Computed values

Within r2SCAN+rVV10, the band of the antisymmetric Mo-C stretch of C bonded to Mo and O (mixed with the skeletal bend at C bonded to Mo and O; skeletal bend at Mo bonded to five C and O; 3 modes per cell) at the reacting site after the step Mo(CO)6 → Mo(CO)5* + CO on OH-terminated α-cristobalite SiO<sub>2</sub>(101) with 4.9 single Si-OH groups per nm² (slab model with a cell area of 1.6 nm²) (remark: not checked against measurements; the product may have lower forms; less sure, as it couples to atoms that were held) is found to have an infrared band strength per cell for out-of-plane polarisation of 2.2 km/mol.